Au2BaGeSe4 (space group I222)
functional: r²SCAN+rVV10
single-crystal elastic constant C11: 79.4 GPa
single-crystal elastic constant C12: 35.1 GPa
single-crystal elastic constant C13: 20.4 GPa
single-crystal elastic constant C22: 37.4 GPa
single-crystal elastic constant C23: 25.4 GPa
single-crystal elastic constant C33: 44.0 GPa

TaMoGa (space group I4mm)
functional: r2SCAN
single-crystal elastic constant C11: 313 GPa
single-crystal elastic constant C12: 152 GPa
single-crystal elastic constant C13: 133 GPa
single-crystal elastic constant C33: 366 GPa
single-crystal elastic constant C44: 103 GPa
single-crystal elastic constant C66: 135 GPa